According to optB88-vdW//rev-vdW-DF2, the reaction Si2H6* → SiH3SiH2* + H* on Si-terminated NbSi2(10-12) precovered with 7.8 CH3 per nm² (1.53 nm² cell) (remark: the same calculation in rev-vdW-DF2 missed its lab check on clean surfaces' barriers; the surface itself rearranges; an adsorbed state may be short-lived; it may split as it lands; the layer rearranges into a higher form than its reference, and a lower one may exist; may include a further rebuilding of the surface; only an estimate, as no saddle converged) has a barrier height from the adsorbed reactant to the transition state of 0.44 eV.